amorphous oxide with a metal composition of In:Ga:Zn = 1:3:6, O atom (neighbours Zn at 1.92 Å (which has 4 O), Zn at 1.94 Å (5 O), In at 2.08 Å (5 O)), sample 2, generated by quenching, no defect introduced, smeared by 1 eV, energy axis anchored to the peak position measured for ZnO / r2SCAN with half a core hole (remark: such values missed their lab check; a learned potential made the glass) / O K-edge onset energy (σ = 0.25 Mb): 531.22 eV / O K-edge XAS intensity-weighted average energy (IWAE, 528–548 eV): 538.38 eV / X-ray energy at which the O K-edge absorption has its only peak: 536.4 eV
amorphous oxide with a metal composition of In:Ga:Zn = 5:1:3, O atom (neighbours In at 2.11 Å (which has 6 O), In at 2.12 Å (6 O), In at 2.21 Å (6 O)), sample 1, generated by quenching, no defect introduced, smeared by 1 eV, energy axis anchored to the peak position measured for ZnO / r2SCAN with half a core hole (remark: such values missed their lab check; a learned potential made the glass) / O K-edge onset energy (σ = 0.25 Mb): 530.94 eV / O K-edge XAS intensity-weighted average energy (IWAE, 528–548 eV): 538.60 eV / E_peak (O K-edge XAS, peak 1 of 4): 532.6 eV / position of the 2nd of 4 oxygen K-edge absorption peaks: 539.7 eV / O K-edge absorption peak energy (3rd of 4 peaks): 543.6 eV / energy of the 4th of 4 peaks in the oxygen K-edge X-ray absorption spectrum: 547.1 eV
a-InGaZnO4 (cooling rate 270 K/ps), mean spectrum of 8 random O atoms, sample 3, generated by quenching, no defect introduced, smeared by 1 eV, energy axis anchored to the peak position measured for ZnO / r2SCAN with half a core hole (remark: such values missed their lab check; a learned potential made the glass) / O K-edge onset energy (σ = 0.25 Mb): 531.70 eV / O K-edge XAS intensity-weighted average energy (IWAE, 528–548 eV): 538.71 eV / X-ray energy at which the O K-edge absorption has its only peak: 536.0 eV
amorphous oxide with a metal composition of In:Ga:Zn = 5:1:6, O atom (of a hydroxyl; neighbours Zn at 2.12 Å (which has 4 O), Zn at 2.18 Å (4 O), In at 2.22 Å (5 O); H at 0.972 Å; 0.97 Å from the defect) at interstitial H (charge +1; as a hydroxyl; nearest metals Zn at 2.5 Å, Zn at 2.6 Å, In at 2.7 Å, In at 3.0 Å and Zn at 3.3 Å), 1 eV line broadening, absolute energy scale set by the measured peak of ZnO / r2SCAN with half a core hole (remark: such values missed their lab check; a learned potential made the glass) / O K-edge onset energy (σ = 0.25 Mb): 533.43 eV / O K-edge XAS intensity-weighted average energy (IWAE, 528–548 eV): 539.84 eV / E_peak (O K-edge XAS, peak 1 of 2): 536.5 eV / position of the 2nd of 2 oxygen K-edge absorption peaks: 539.7 eV
amorphous In-Ga-Zn oxide (In:Ga:Zn = 4:1:1), O atom (neighbours Zn at 1.98 Å (which has 5 O), In at 2.13 Å (4 O), In at 2.16 Å (6 O), In at 2.22 Å (6 O); 2.96 Å from the defect) at an O vacancy (charge 0; the missing O was bonded to 2 In, 1 Ga and 1 Zn; nearest metals Ga at 1.3 Å, In at 2.0 Å, In at 2.4 Å, Zn at 2.5 Å and In at 3.5 Å), 1 eV broadening, energy scale calibrated to ZnO's measured peak / r2SCAN with a full core hole (remark: such values missed their lab check; a learned potential made the glass) / O K-edge onset energy (σ = 0.25 Mb): 531.40 eV / O K-edge XAS intensity-weighted average energy (IWAE, 528–548 eV): 538.60 eV / E_peak (O K-edge XAS, peak 1 of 6): 533.5 eV / position of the 2nd of 6 oxygen K-edge absorption peaks: 535.6 eV / O K-edge absorption peak energy (3rd of 6 peaks): 537.6 eV / energy of the 4th of 6 peaks in the oxygen K-edge X-ray absorption spectrum: 539.4 eV
amorphous In-Ga-Zn oxide (In:Ga:Zn = 10:1:1), O atom (neighbours In at 2.15 Å (which has 6 O), In at 2.17 Å (5 O), In at 2.26 Å (6 O), In at 2.42 Å (6 O)), defect-free, quenched sample 3, 1 eV broadening, energy scale calibrated to ZnO's measured peak / r2SCAN with half a core hole (remark: such values missed their lab check; a learned potential made the glass) / O K-edge onset energy (σ = 0.25 Mb): 531.16 eV / O K-edge XAS intensity-weighted average energy (IWAE, 528–548 eV): 538.08 eV / E_peak (O K-edge XAS, peak 1 of 3): 533.2 eV / position of the 2nd of 3 oxygen K-edge absorption peaks: 538.1 eV / O K-edge absorption peak energy (3rd of 3 peaks): 540.9 eV
amorphous In-Ga-Zn oxide (In:Ga:Zn = 2:1:1), O atom (neighbours In at 2.08 Å (which has 6 O), In at 2.15 Å (4 O), In at 2.15 Å (5 O), In at 2.57 Å (5 O); 3.49 Å from the defect) at an O vacancy (charge 0; the missing O was bonded to 4 In; nearest metals In at 1.9 Å, In at 2.2 Å, In at 2.6 Å, In at 2.7 Å and Zn at 3.2 Å), 1 eV broadening, energy scale calibrated to ZnO's measured peak / LAK with a full core hole on r2SCAN geometries (remark: such values missed their lab check; a learned potential made the glass) / O K-edge onset energy (σ = 0.25 Mb): 531.21 eV / O K-edge XAS intensity-weighted average energy (IWAE, 528–548 eV): 538.44 eV / E_peak (O K-edge XAS, peak 1 of 3): 533.4 eV / position of the 2nd of 3 oxygen K-edge absorption peaks: 539.5 eV / O K-edge absorption peak energy (3rd of 3 peaks): 545.5 eV
amorphous In-Ga-O with In:Ga = 3:1, O atom (neighbours In at 2.06 Å (which has 5 O), In at 2.07 Å (6 O), In at 2.10 Å (6 O)), sample 4, generated by quenching, no defect introduced, smeared by 1 eV, energy axis anchored to the peak position measured for ZnO / r2SCAN with a full core hole (remark: such values missed their lab check; a learned potential made the glass) / O K-edge onset energy (σ = 0.25 Mb): 531.38 eV / O K-edge XAS intensity-weighted average energy (IWAE, 528–548 eV): 538.22 eV / E_peak (O K-edge XAS, peak 1 of 2): 533.3 eV / position of the 2nd of 2 oxygen K-edge absorption peaks: 538.6 eV